With DFT (PBEsol), we obtain for a (001)-oriented orthorhombic InCrO3 surface in Pnma (7.7 Å film) (remark: not the ground state) a work function Φ of 4.51 eV. Calculations on the (010) surface of CoAl2Si2 in C2/m (3.7 Å film) with DFT-LDA yield a work function Φ of 4.76 eV. With r2SCAN meta-GGA, we obtain for a slab cut parallel to the (10-10) plane of Mg3Y3Pd2Au (about 13 Å thick (on the ordered crystal's own axes), with Sc for the outermost Y) a work function Φ of 3.44 eV. Calculations on a (10-10)-oriented hexagonal ScZrSnC surface in P63mc (11.6 Å film) with r2SCAN+SOC yield a work function Φ of 3.32 eV. With r2SCAN meta-GGA, we obtain for the (11-20) surface of Y4InSnC2 in P-6m2 (5.4 Å film) a work function Φ of 2.92 eV. With r2SCAN meta-GGA, we obtain for a (110)-oriented cubic HfRhCoGa surface in F-43m (4.3 Å film) (remark: doubtful) a work function Φ of 3.99 eV. With HISS+SOC, we obtain for a 2D sheet of rhombohedral Zr2TaSe6 in R-3 (1 layer) a work function Φ of 5.04 eV. Calculations on a 2D sheet of monoclinic WSnS4 in Cm (1 layer) with r2SCAN meta-GGA yield a work function Φ of 6.04 eV. With GAM, we obtain for a (100)-oriented orthorhombic In2TeMoO8 surface in Cmmm (10.1 Å film) (remark: doubtful) a work function Φ of 6.55 eV. Calculations on the (010) surface of Nb2CuSi2 in Immm (12.9 Å film) with HSE06 hybrid DFT yield a work function Φ of 4.43 eV. Calculations on a (110)-oriented cubic Nb3V surface in Fm-3m (4.5 Å film) with optB88-vdW yield a work function Φ of 4.09 eV. With HSE06 hybrid DFT, we obtain for a (11-20)-oriented trigonal Co2NiCu surface in P3m1 (6.2 Å film) a work function Φ of 4.14 eV. Calculations on a (100)-oriented orthorhombic Ti5Ge surface in Cmmm (3.9 Å film) with DFT-LDA yield a work function Φ of 3.67 eV. Calculations on the (100) surface of SrAg2GaS4 in I-42m (6.7 Å film) with HSE06 hybrid DFT yield a work function Φ of 6.56 eV. With DFT-LDA, we obtain for a (100)-oriented tetragonal YOs2Si2 surface in I4/mmm (6.2 Å film) a work function Φ of 4.68 eV. Calculations on a slab cut parallel to the (110) plane of TiNbMnRu (about 9 Å thick) with HSE06 hybrid DFT yield a work function Φ of 4.62 eV.